Simulation summary

formula & system & functional & remark & C_Q (e²qQ/h) of ¹⁷O [MHz] & asymmetry parameter of the nuclear quadrupole interaction \\
\hline
glassy InGaZnO$_{4}$ & O atom (bonded to 2 In and 2 Ga at 1.87 to 2.38 Å), pristine structure from quench run 8 & DFT (r2SCAN) & such values missed their lab check; a learned potential made the glass; the sign means little, as η is near 1 & 1.76 & 0.93 \\